First-principles data

At the PBEsol level, N at the Rh(111)/TiN(001) coincidence interface (one solute atom per 1.00 nm², matched at 16:11 surface cells, rotated by 4.3°, TiN strained by 2.4% and -0.8%) (remark: not checked against measurements; an idealized interface, with no sites tried inside the TiN) shows a segregation energy from an interstitial site in bulk Rh (negative if bound) (most stable site) of -1.10 eV.